compound & symmetry & functional & remark & energy of mixing from K2NaIrH6 and Ag2NaIrH6 in the Fm-3m structure [meV/atom] \\
\hline
KAgNaIrH6 & F-43m & r²SCAN+D3(BJ) & doubtful: the cell and its end members may not have kept one structure & 12.98 \\